Calculated properties

compound & theory & remark & result \\
\hline
Mo Σ3(112) GB with interstitial O at site 1 & r2SCAN (our DFT code, on a learned potential's structure, mesh ang: 32) & - & segregation energy per defect -1.66 eV \\
In for Si in the film (site 1, with 4 Ti and 3 Si as neighbours) at a contact of amorphous Ti0.50Si0.50 on Si, sample 3 & r2SCAN (VASP, relaxed, k points: 4, spin orbit: False) & - & segregation energy from the bulk -0.75 eV; shift of the electron barrier 0.061 eV; volume added by the dopant 6.71 Å³ \\
substitutional Se on Si site 2 (2 Ti and 3 Si neighbors) in layer 1 of the a-Ti₀.₅₀Si₀.₅₀/Si interface (sample 13) & r2SCAN (our DFT code, on VASP's structure) & - & segregation energy from the bulk -1.48 eV; shift of the electron barrier -0.160 eV \\
O-covered Ti(0001) prepared by dosing 1000 L of O₂ at 250 K & the mean of r2SCAN and BEEF-vdW & a bulk oxide is more stable & adsorption energy of the last O atoms -4.48 eV; mean O adsorption energy -5.47 eV \\
a-Ti₀.₅₀Si₀.₅₀/Si interface model 23 with B_Si in plane 5 (site 1, 4 Si in the first shell) & HSE06 + spin-orbit coupling & - & segregation energy from the bulk -0.55 eV; shift of the electron barrier 1.02 eV \\
H₃Si-OH bond activation by insertion of AlI & ωB97M-V (PySCF) & - & insertion barrier 44.81 kJ/mol \\
(10-14) GB in Ru (configuration 2) with interstitial C at site 1 & PET-MAD (a learned potential) & - & segregation energy per defect -1.43 eV; excess volume 0.313 Å \\
oxygen on the (111) face of aluminum subjected to -3% strain & r2SCAN (VASP, four layers) & - & O adsorption energy at 1/4 ML -4.52 eV; O adsorption energy from 1/4 to 1/2 ML -4.66 eV \\